formula & space group & method & phonon frequency with the largest IR intensity [cm^-1] & band strength A of the most intense infrared absorption [km/mol per formula unit] & total IR intensity per unit volume [km/mol per Å³] & relative contribution of the strongest band to the total infrared intensity [%] & maximum phonon frequency ω$_{max}$ at the Gamma point (no NAC) [cm^-1] \\
\hline
Sr3SnCl8 & I4/mmm & r²SCAN+rVV10 & 127 & 592 & 7.04 & 25 & 216 \\